First-principles data

hexagonal Cu$_2$Ti [#194], (10$\bar{1}$0) slab, 4.2 Å film by DFT (r2SCAN) -> work function 3.74 eV
tetragonal MoTaW$_2$ [#123], Nb substituting for Ta, 1 in 8 by vdW-DF2 (remark: doubtful: it includes the strain energy of another functional's geometry) -> substitution energy 0.10 eV
BaSi2-type Ge$_2$Sr by TM (remark: doubtful: it includes the strain energy of another functional's geometry) -> formation energy -0.55 eV/atom
monoclinic Nb$_2$PdTe$_6$ [#12], 2D sheet, 1 layer by mTASK -> density of states within about 0.2 eV of the Fermi level 0.210 states/eV per atom
cubic Al$_2$FeRu [#225], Pb substituting for Al, 1 in 16 by r2SCAN+rVV10 (remark: doubtful: it includes the strain energy of another functional's geometry) -> substitution energy 2.33 eV
monoclinic Al$_3$Ca$_2$Cu$_7$ [#10], neutral vacant Ca site, 24-atom cell by DFT (r2SCAN) -> mean outward shift of the defect site's first shell of neighbours -0.029 Å, largest shift of a host atom 0.260 Å
A15 Nb$_3$Si [#223], Mn substituting for Si, 25% Mn by PBEsol+SOC -> density of states within about 0.4 eV of the Fermi level 0.919 states/eV per atom
orthorhombic Ba$_4$BiI$_5$ [#71], neutral vacant Ba site (7-fold site), 30-atom cell, from the pure elements by hybrid DFT (HSE06) (remark: doubtful: it includes the strain energy of another functional's geometry) -> formation energy 4.40 eV
Ga4AlAs5 [I-4] by DFT (r2SCAN) -> lattice constant a 8.960 Å, lattice constant c 5.669 Å
tetragonal Mg$_5$Sr [#123] by DFT (r2SCAN) -> lattice constant a 3.593 Å, lattice constant c 12.39 Å
rhombohedral Al$_3$Ga$_2$ [#166] by DFT (LDA) -> density of states within about 0.4 eV of the Fermi level 0.363 states/eV per atom
trigonal InMg$_2$Y$_3$ [#164], (11$\bar{2}$0) slab, 10.6 Å film by DFT (r2SCAN) -> surface energy 1.07 J/m2
FeCo5 [P4/mmm], (110) surface, 3.5 Å film by vdW-DF-C09 -> net magnetic moment 1.93 μB/atom
orthorhombic Mg$_3$NiO$_4$ [#65] by DFT (r2SCAN) -> net magnetic moment 0.25 μB/atom
HfNb3CN2 [C2], Sb substituting for Nb (site 3 of 3), 1 in 15 by PET-OMat-S (machine-learned potential) -> substitution energy 4.21 eV
tetragonal CaO$_4$W [#141], Ta substituting for W, 1 in 6 by DFT (r2SCAN) (remark: doubtful: two programs disagree under PBEsol) -> substitution energy 1.20 eV
orthorhombic La$_2$N$_2$Ni [#69] by N12 -> density of states within about 0.4 eV of the Fermi level 0.426 states/eV per atom
monoclinic AgMo$_5$ [#10], (100) slab, 8.0 Å film by hybrid DFT (HSE06) -> computed band gap 0.00 eV
cubic NTi$_3$Zn [#221] by DFT (LDA) -> density of states within about 0.4 eV of the Fermi level 0.725 states/eV per atom
trigonal FeS$_6$Ti$_3$ [#163], neutral Fe antisite on the Ti site (site 2 of 2), 40-atom cell by PBEsol+DMFT -> largest lasting moment of a d shell in the paramagnet 3.088 μB, largest instantaneous moment of a d shell 3.213 μB
CuNb2O6 [P-1], (100) surface, 14.6 Å film by PBEsol+U (remark: not the ground state; doubtful: it includes the strain energy of another functional's geometry) -> surface energy 0.85 J/m2
rhombohedral Al$_4$NP$_3$ [#160], As substituting for P (site 3 of 3), 1 in 12 by PBEsol+D3(BJ) (remark: doubtful: it includes the strain energy of another functional's geometry) -> substitution energy 0.52 eV
tetragonal In$_2$YZn [#123], Sc substituting for Y, 1 in 8 by SG4 -> density of states within about 0.4 eV of the Fermi level 0.379 states/eV per atom
Ti5O9 [P-1], Co substituting for Ti (site 5 of 6), 1 in 10 by PBEsol+DMFT -> largest lasting moment of a d shell in the paramagnet 2.817 μB, largest instantaneous moment of a d shell 2.860 μB
cubic Be$_3$HgSe$_4$ [#215] by PET-OMat-S (machine-learned potential) -> volume 20.4 Å³/atom
InSbSe, Pb substituting for Sb (site 2 of 2) in a sheet, 1 in 12 by HSEsol -> computed widest gap near the Fermi level 1.081 eV, computed gap between filled and empty levels 0.585 eV, net spin moment of the cell 1 μB, largest spin moment on one atom 0.150 μB
monoclinic Mo$_4$SSe$_2$Te$_5$ [#8] by rev-vdW-DF2 (remark: doubtful) -> mean electron effective mass 0.65 m_e
hexagonal Co [#191], (0001) slab, 4.0 Å film by DFT (r2SCAN) -> density of states within about 0.2 eV of the Fermi level 1.400 states/eV per atom, spin polarisation near the Fermi level -76.87 %, largest spin moment on one atom 2.060 μB, orbital moment of the most magnetic element 0.084 μB
monoclinic AsBa$_2$GaSn [#11], (100) slab, 7.5 Å film by hybrid DFT (HSE06) -> ionization energy 3.09 eV
Zr2ZnSi [Amm2], (010) surface, 9.5 Å film by r2SCAN+D3(BJ) -> surface energy 2.53 J/m2
orthorhombic Ge$_3$Y$_2$ [#71] by hybrid DFT (HSE06) (remark: doubtful: it includes the strain energy of another functional's geometry) -> formation energy -0.82 eV/atom
monoclinic S$_5$SeSr$_6$ [#12], (010) slab, 6.4 Å film by PET-OMat-S (machine-learned potential) -> surface energy 0.88 J/m2